First-principles data

- orthorhombic SnSiO4 (space group Cmmm), N substituting for O (NO) (4-fold site), doped with 6.25% nitrogen: r2SCAN meta-GGA total magnetic moment per cell 0.999 Bohr magnetons
- tetragonal Na4Li2MnCl8 (space group I4/mmm), neutral Na-on-Li antisite defect (NaLi), 30-atom simulation cell: r2SCAN meta-GGA total magnetic moment per cell 10 Bohr magnetons, maximum spin magnetic moment on a single atom 4.472 Bohr magnetons
- Cd2SeTe (space group P-4m2), As substituting for Se, 1 in 8: HSE06 hybrid DFT (remark: doubtful) total magnetic moment per cell 1 Bohr magnetons
- anticotunnite cesium selenide, neutral Cs vacancy (VCs) (4-fold site), 24-atom simulation cell: DFT (PBEsol) (remark: doubtful: the moment doesn't fit the electron count, so bands are partly filled on this k-mesh) total magnetic moment per cell 0.544 Bohr magnetons, maximum spin magnetic moment on a single atom 0.078 Bohr magnetons
- monoclinic hafnium oxide, N substituting for O (NO) (4-fold site), doped with 12.5% nitrogen: optB88-vdW total magnetic moment per cell 1 Bohr magnetons, maximum spin magnetic moment on a single atom 0.583 Bohr magnetons
- rhombohedral Al2PAs (space group R3m), neutral Al self-interstitial (Al_i), 28-atom simulation cell: DFT (PBE) (remark: doubtful) total magnetic moment per cell 0.382 Bohr magnetons, maximum spin magnetic moment on a single atom 0.009 Bohr magnetons
- hexagonal NaPt2Se3 (space group P63mc), Br substituting for Se (BrSe) (site 2 of 2), site fraction 1/12: DFT (PBEsol) (remark: doubtful) total magnetic moment per cell 0.109 Bohr magnetons, maximum spin magnetic moment on a single atom 0.038 Bohr magnetons
- triclinic Al2AsSb (space group P1), Se substituting for As (SeAs) (site 3 of 3), site fraction 1/6: PBE+D3 (remark: doubtful) total magnetic moment per cell 0.000 Bohr magnetons, maximum spin magnetic moment on a single atom 0.000 Bohr magnetons
- hexagonal WMo3Se8 (space group P-6m2), neutral Se-on-Mo antisite defect (SeMo) (site 2 of 2), 36-atom simulation cell: DFT (PBE) total magnetic moment per cell 0.000 Bohr magnetons, maximum spin magnetic moment on a single atom 0.000 Bohr magnetons
- rhombohedral Zn3Al2S6 (space group R3), In substituting for Zn (InZn), site fraction 1/9: DFT (PBE) (remark: doubtful: the moment doesn't fit the electron count, so bands are partly filled on this k-mesh) total magnetic moment per cell 0.875 Bohr magnetons, maximum spin magnetic moment on a single atom 0.284 Bohr magnetons
- hexagonal InGaSSe (space group P-6m2), Pb substituting for Ga (PbGa), doped with 12.5% lead: rVV10 (remark: doubtful: the moment doesn't fit the electron count, so bands are partly filled on this k-mesh) total magnetic moment per cell 0.556 Bohr magnetons, maximum spin magnetic moment on a single atom 0.070 Bohr magnetons
- orthorhombic WMo3S8 (space group Pmm2), Sb substituting for S (SbS) (site 1 of 4), site fraction 1/16: DFT-LDA (remark: doubtful: the moment doesn't fit the electron count, so bands are partly filled on this k-mesh) total magnetic moment per cell 0.701 Bohr magnetons, maximum spin magnetic moment on a single atom 0.095 Bohr magnetons